Simulation summary

HSE06 predicts that the Au_Si–B_Si complex in Si (charge +1, spin 1/2, about C3v symmetry, nucleus: Si with 3 Si at 2.35 to 2.37 Å and 1 Au at 2.51 Å, 4.09 Å from the atom with the most spin, mean of 3 alike) (remark: sensitive to the k-mesh) has a ∫(ρ↑ − ρ↓) dV over the atom's Voronoi cell of 0.041 electrons, a spin-up minus spin-down s occupation in the atom's PAW sphere of 0.002 electrons, a PAW-sphere p spin population of the atom of 0.011 electrons and a d contribution to the site's PAW-sphere spin magnetisation of 0.002 electrons.

HSE06 on r2SCAN geometries predicts that a Zn atom (bonded to 4 O at 1.94 to 2.08 Å) in amorphous InGaZnO4 (cooled at 3 K/ps) (defect-free, quenched sample 7) (remark: such values missed their lab check; a learned potential made the glass) has a QCC C_Q for Zn-67 of 23.2 MHz.

PBE0-D3(BJ)//ωB97X-D3(BJ) gives gaseous HfBr3 (name: hafnium tribromide) (remark: not checked against measurements) a vertical ionization potential of 7.80 eV, an AIE of 7.54 eV, an electron affinity (vertical) of 1.21 eV, an EA_ad of 1.23 eV and an anion VDE of 1.34 eV.

PW6B95-D3(BJ)//ωB97X-D3(BJ) predicts that the complex of HfH(CH3O)3 with AlH2(CH3O) formed when Hf(CH3O)4 and AlH3 exchange ligands in the gas phase (singlet) (remark: not checked against measurements) has a ΔH(298 K) relative to separated reactants of -173.5 kJ mol⁻¹.

ωB97M-V/SMD//B3LYP-D4 with no outer waters predicts that Ru(NH2OH)(H2O)5²⁺ (aq) (octahedral, singlet, ligand bound by 1 amine N, protonated at O on N; ligand, in any protonation state: hydroxylamine) has an intrinsic atomic orbital (IAO) charge of the Ru atom of 0.90 e, an IAO charge on the NH2OH ligand of 0.26 e, an IAO charge per coordinated H2O (avg.) of 0.17 e and an IAO charge on the most positive H of 0.437 e.

r2SCAN predicts that a Si dangling bond (backed by three N) near the interface of Si3N4 on the polar faces of GaN (1.0 Å into the amorphous Si3N4 from interface 2, the N face, (000-1), of GaN against Si3N4, total charge 0, reaction: Si-H + HF → Si-F + H2) (remark: one path at one site in one model; only H's modes are counted; not checked against measurements) has a ZPE correction to Ea,fwd with ordinary hydrogen (protium) of -0.087 eV, a ZPE(TS) − ZPE(initial state), D isotope of -0.062 eV, a zero-point vibrational energy correction to the reverse activation barrier, ordinary hydrogen (¹H) of -0.033 eV, a zero-point correction to the reverse barrier with deuterium of -0.023 eV, a zero-point energy correction to the reaction energy, with hydrogen of -0.055 eV and a ZPE(final state) − ZPE(initial state), D isotope of -0.039 eV.

r2SCAN+rVV10 gives wurtzite Al0.67Sc0.33N with substitutional Zn on 18.8% of cations, charge-compensated by N vacancies on 6.25% of the N sublattice (stress-free, one quasi-random Al23Sc16Zn9N45 cell) a mean Z* of N normal to the c axis of -2.73 e and a Z*33(N), mean, with axis 3 along c of -2.91 e.

HSE06 on r2SCAN+rVV10 geometries gives In-doped rocksalt AlN with 8.33% of the cation sites substituted (stress-free, one quasi-random Al44In4N48 cell) (remark: the same calculation in r2SCAN+rVV10 missed its lab check) an energy relative to the wurtzite phase of 395.5 meV per formula unit.

PBEsol ΔSCF on HSE06 geometries predicts that a Si atom (bonded to 1 H at 1.49 Å, 2 O at 1.62 to 1.64 Å and 1 Si at 2.48 Å; bonded to the added H; 0.1 Å into the Si from the interface) at interstitial H (charge 0; spin moment 1 μB; 0.4 Å into the Si from the interface) in a stack of Si4O5N2 on Si(001) (remark: atoms' shifts narrowly missed their lab check; one small model of the interface; the mean of any spin-split line; the frozen core made Si's shifts 12% too large in test molecules) has a Si 2p binding energy minus its mean over interior atoms of the silicon without the defect of 1.77 eV.

harmonic transition-state theory on RPBE//rev-vdW-DF2 predicts that the IrF dissociation step (IrF(a) → Ir(a) + F(a)) on Ir(111) with an existing silicon adlayer of 16.5 atoms/nm² (1.03 nm² cell) (remark: the surface itself rearranges; the layer has a lower arrangement that the search missed; the barrier may be far too high, as the path may not begin at the reactant's lowest pose; counts from the reactant's rearranged layer; the top may be too high, as its layer is in a higher form than the reactant's; the layer is metastable) has a log10 of the site-normalized backward rate constant in s⁻¹ at unit coverages, 300 °C of -3.5.

r2SCAN+rVV10//rev-vdW-DF2 gives the reaction Al(acac)(CH3)* → Al(acac)* + CH3* on Al-terminated θ-CuAl2(001) precovered with 10.9 O per nm² (1.46 nm² cell, acac: acetylacetonate) (remark: the same calculation in rev-vdW-DF2 missed its lab check on clean surfaces' barriers; the surface itself rearranges; the layer rearranges into a lower form than its reference; the layer has a lower arrangement that the search missed; the barrier may be too high, as the path starts above the reactants' lowest state; counts from the reactant's rearranged layer; the top may be too high, as its layer is in a higher form than the reactant's; may include a further rebuilding of the surface; the path may rise further; only an estimate, as no saddle converged) an activation energy from the adsorbed reactant of 1.42 eV.

PBE0-D3(BJ) gives the gas-phase reaction IrF5 → IrF4 + F (remark: not checked against measurements) a bond strength as the dissociation enthalpy at T = 298 K of 174.8 kJ mol⁻¹ and a ΔS of reaction at T = 298 K and p = 1 bar of 119 J/(mol K).